DFT results

Mo substituting for Ti in Ti2WNi in Fm-3m (1 in 16) was studied in HSE06 hybrid DFT, where its density of states within about 0.4 eV of the Fermi level equals 0.491 states/eV per atom.